Task: estimate the r²SCAN+rVV10 result for triethylaluminium adsorbed on a full inhibitor layer of butanethiol (bound by BuSH → C4H9S* + ½ H2; 5.7 per nm²), less one molecule per cell, on bare Ru(0001) slab (1.57 nm² periodic slab model).
Answer: d(Al_mol···H_inh), shortest 2.32 Å, precursor Al height above the top non-hydrogen atom of the undisturbed layer 1.9 Å and Bader net charge of the adsorbate 0.01 e

Task: estimate the r²SCAN+rVV10 result for trihydrido(trimethylamine)aluminium adsorbed on a full inhibitor layer of aniline (bound by aniline → C6H6N* + ½ H2; 4.5 per nm²) on TiN (100), bare (1.78 nm² periodic slab model) (remark: its electronic state is in doubt).
Answer: d(Al_mol···H_inh), shortest 3.24 Å, precursor Al height above the top non-hydrogen atom of the undisturbed layer 3.8 Å and Bader net charge of the adsorbate 0.00 e